At the PET-OMAD-S (machine-learned potential) level, As in Pm-3m shows a polycrystalline P-wave velocity of 4.716 km/s, a polycrystalline transverse sound velocity of 2.645 km/s and a Debye temperature derived from elastic moduli of 325.3 K. Experiment gives As (R-3m) a Debye temperature of 282 K (calorimetric, limit T to 0 K). At the GGA-PBE level, RuNi in #129 shows a volume of 12.4 Å³ per atom. According to SevenNet-l3i5 (machine-learned potential), Mg₄CdO₅ in #139 has a B0 of 151 GPa. At the PBE+D4 level, CdHgS₂ in #115 shows a volume of 25.7 Å³ per atom. At the r2SCAN meta-GGA level, K2TeBr6 in P4/mnc shows a ρ of 3.681 g/cm3, an average nearest-neighbor distance of 2.880 Å, a cell length a of 7.449 Å, a c of 11.14 Å and an average distance from the Te site to its 6 nearest neighbors of 2.718 Å. At the GGA-PBEsol level, GeBi2Se2Te2 in R-3m shows a ρ of 7.810 g/cm3, an average nearest-neighbor distance of 2.896 Å, a cell length a of 4.124 Å, a c of 39.13 Å and an average distance from the Bi site to its 6 nearest neighbors of 3.165 Å. According to GGA-PBE, Ni2TaSi in P4mm has an E_form of -0.31 eV/atom. At the GGA-PBEsol level, GeHfO₄ in #113 shows an electron effective mass m* of 0.42 m0.